Simulation summary

crystal; system; theory; remark; initial-state ΔBE(Ga 1s) vs. the Ga mean in the defect-free film [eV]; ΔE_B(Ga 1s, initial state) with respect to the same site in the defect-free cell [eV]
amorphous InGaZnO4 of low density (4.75 g/cm³); "Ga atom (bonded to 4 O; 3.06 Å from the defect) at interstitial H (charge -1; as a hydroxyl; nearest metals Ga at 2.4 Å, In at 2.5 Å, In at 2.6 Å, In at 2.8 Å and Ga at 3.0 Å)"; r2SCAN; "not checked against measurements; a learned potential made the glass; it may ionize in a larger cell; metals trap two of the electrons, and in HSE06 such forms are almost never as stable as charge +1; without the cell's charged background, about 0.2 eV higher per unit of positive charge; with the core hole its sign may differ"; -0.10; -0.39